DFT results

Na2PtSe2 (Cmc21)
functional: PBEsol
lowest optical phonon at the zone centre (negative if imaginary): 21.10 cm⁻¹

Cs2NaLiSe2 (P-4m2)
functional: HSE06
calculated band gap: 3.20 eV

Sc2AsTe (P6_3/mmc)
functional: PET-OMat-S (machine-learned potential)
remark: without LO-TO splitting
highest zone-center phonon frequency: 252 cm-1

Pb6SeTe5 (C2/m)
functional: PBEsol
bulk modulus: 46 GPa

BaTiN2 (P4/nmm)
functional: r2SCAN+rVV10
formation energy: -1.60 eV/atom

Mn2Ni3Cu (P4/mmm), same cell size and shape as Mn2Pd3Cu
functional: PBEsol+SOC
density of states within about 0.4 eV of the Fermi level: 0.962 states/eV per atom
largest spin moment on one atom: 3.549 μB
largest orbital moment on one atom, in size: 0.015 μB

CdTiO3 (cadmium titanate) (R3c)
functional: r2SCAN
static dielectric constant: 36.9
measured: CdTiO3 (phase not stated): static permittivity = 200 (293 K)

BAl2PAs2 (I-4m2)
functional: LDA
volume: 18.4 Å³/atom

NbAg4 (I4/m), (001) in-plane biaxial strain of -3%
functional: r2SCAN
volume: 16.9 Å³/atom

Ag2InBO4 (I-4)
functional: WC
formation energy: -1.20 eV/atom

IF3 (iodine trifluoride) (Cmc2_1)
functional: r2SCAN+D3(BJ)
remark: doubtful
lowest optical phonon at the zone centre (negative if imaginary): 47.53 cm⁻¹

ScAuTe2 (R3m)
functional: MACE-MPA-0 (machine-learned potential)
remark: without LO-TO splitting
highest zone-center phonon frequency: 192 cm-1

WPdNi2 (I-4m2)
functional: PBEsol
elastic Debye temperature: 397.8 K

SrAuAl3 (I4mm)
functional: HISS+SOC
calculated band gap: 0.00 eV

In3PAs2 (I-4m2)
functional: MS0
volume: 27.7 Å³/atom

LaCu2GeSi (I4mm)
functional: r2SCAN
volume: 17.5 Å³/atom

orthorhombic beryllium silicon nitride, pressurized to 10 GPa
functional: HSE06
calculated band gap: 6.48 eV

ordered Ga0.5Al0.5As0.5Sb0.5 (Pmm2), (001) in-plane biaxial strain of -2.4%
functional: r2SCAN
lattice constant a: 4.084 Å
lattice constant b: 4.089 Å
lattice constant c: 6.041 Å
density: 4.828 g/cm³
mean distance to the nearest neighbour: 2.506 Å
shortest distance from Sb to its first shell of neighbours: 2.599 Å

CoPtSi4 (P4/mmm), pressurized to 3 GPa
functional: HSE06
calculated band gap: 0.00 eV

CsAuMgTe2 (Cmme), (010) in-plane biaxial strain of -1.5%
functional: SevenNet-0 (machine-learned potential)
energy relative to the unstrained cell: 1.010 meV/atom
mean in-plane stress, positive in tension: -0.278 GPa

Ca2SeH2 (I4/mmm), same cell size and shape as Sr2SeH2
functional: LDA
calculated band gap: 1.69 eV

Zr5AlC2 (P-6m2)
functional: PET-OMAD-S (machine-learned potential)
bulk modulus: 107 GPa

marcasite iron disulfide (Pnnm), pressurized to 4 GPa
functional: B1WC
calculated smallest direct gap: 2.812 eV

B3 aluminum antimonide, (001) in-plane biaxial strain of -1.2%
functional: PET-MAD-S 1.6 (machine-learned potential)
mean lattice thermal conductivity at 300 K: 45.12 W/(m K)
lattice thermal conductivity across the c axis at 300 K: 44.08 W/(m K)
lattice thermal conductivity along the c axis at 300 K: 47.20 W/(m K)
mean lattice thermal conductivity at 300 K with a single isotope of each element: 46.19 W/(m K)
measured: unstrained AlSb (F-43m): thermal conductivity = 0.6 W/(cm K), or 60 W/(m K) (298 K, lattice part), thermal conductivity = 0.56 W/(cm K); unstrained AlSb (sphalerite, F-43m): thermal conductivity = 60 W/(m K) (300 K)